{"compound": "ZnS", "space_group": "P63mc", "method": "DFT (r2SCAN)", "remark": "signs depend on the cell's orientation", "Pockels coefficient (r33) [pm/V]": -2.08, "Pockels coefficient (r51) [pm/V]": 1.02, "Pockels coefficient (r13) [pm/V]": 1.02}
{"compound": "Cu1 Pt1 Rh1 S4", "space_group": "Imma", "method": "DFT (r2SCAN)", "energy above hull [meV/atom]": 0.0, "cohesive energy [eV/atom]": 4.39, "density [g/cm³]": 6.73, "formation energy with spin-orbit coupling [eV/atom]": -0.555}
{"compound": "Cs1 Ho1 Se3 Zn1", "space_group": "Cmcm", "system": "at 300 K", "method": "r²SCAN+rVV10", "frequency below which heat is carried in 100 nm grains (50%) [cm-1]": 46, "frequency below which heat is carried in 100 nm grains (90%) [cm-1]": 134}
{"compound": "Ga5 O14 Sn1 Y3", "space_group": "P321", "method": "DFT (r2SCAN)", "remark": "has imaginary modes", "electronic permittivity": 3.73, "refractive index": 1.93, "birefringence": 0.044, "reflectance below the gap": 0.101, "electronic polarisability [Å³ per formula unit]": 32.1, "highest polar longitudinal frequency [cm-1]": 751}
{"compound": "Ba1 O3 Sr2", "space_group": "Immm", "system": "electrons as charge carriers", "method": "HSE06 with spin–orbit coupling", "highest power factor over relaxation time (300 K) [×10¹⁰ W/(m K² s)]": 10, "highest power factor over relaxation time (600 K) [×10¹⁰ W/(m K² s)]": 29, "highest power factor over relaxation time (900 K) [×10¹⁰ W/(m K² s)]": 50}
{"compound": "Ca1 S1 Se1 Sn1", "space_group": "Pmm2", "system": "electrons as charge carriers", "method": "r²SCAN with spin–orbit coupling", "remark": "The undoped crystal's own electrons and holes change the coefficient by 10 μV/K or more up to 10¹⁸ per cm³ at 300 K, up to 10¹⁹ at 600 K and up to 10¹⁹ at 900 K, and the second set's often at heavier doping and lower temperature too. Those values, of which some even have their sign reversed, hang on the gap, and on giving electrons and holes the same relaxation time. r2SCAN usually makes a gap too narrow. HSE06 gives these bands a gap of 0.13 eV", "Seebeck coefficient at 900 K (doping 1e+18 per cm³) [μV/K]": 25, "Seebeck coefficient at 900 K (doping 1e+19 per cm³) [μV/K]": -69, "Seebeck coefficient at 900 K (doping 1e+20 per cm³) [μV/K]": -150}
{"compound": "Al1 Cu1 Te2", "space_group": "Pm", "system": "electrons as charge carriers", "method": "HSE06 with spin–orbit coupling", "Seebeck coefficient at 300 K (doping 1e+18 per cm³) [μV/K]": -438, "Seebeck coefficient at 300 K (doping 1e+19 per cm³) [μV/K]": -248, "Seebeck coefficient at 300 K (doping 1e+20 per cm³) [μV/K]": -97, "Seebeck coefficient at 300 K (doping 1e+21 per cm³) [μV/K]": -36}
{"compound": "Ba1 Ga2 Ge2 O8", "space_group": "P2₁/c", "system": "at 300 K", "method": "DFT (r2SCAN)", "cubic forces at classical thermal displacements percent of harmonic": 16, "four phonon percent of heat carrying phonons scattering": 16, "tunnelling percent of conductivity": 15}
{"compound": "N2 Ti1 Zn1", "space_group": "I4̄2d", "method": "DFT (r2SCAN)", "electronic permittivity": 7.40, "ionic permittivity": 7.11, "refractive index": 2.72, "birefringence": 0.094, "reflectance below the gap": 0.214, "electronic polarisability [Å³ per formula unit]": 7.77}
{"compound": "N2 O3 Ti3", "space_group": "Cmcm", "method": "DFT (r2SCAN)", "Frohlich binding (hole) [meV]": 113, "Frohlich binding (electron) [meV]": 138}
{"compound": "P2 Sc3 Te1", "space_group": "P6₃/mmc", "method": "PBEsol with spin–orbit coupling", "resistivity rise at 300 K [% per K]": 0.40, "resistivity at 77 K [μΩ cm]": 1.6, "resistivity of 8nm wire along best of three axes at 300 K [μΩ cm]": 26, "current weighted mean free path at 300 K [nm]": 15, "Drude lifetime at 300 K [fs]": 29, "electronic thermal conductivity by Wiedemann Franz at 300 K [W/(m K)]": 42}
{"compound": "F3 Rh1", "space_group": "Fd3̄m", "method": "hybrid DFT (HSE06)", "electronic permittivity": 2.80, "refractive index": 1.67, "birefringence": 0.000, "reflectance below the gap": 0.064, "electronic polarisability [Å³ per formula unit]": 6.07}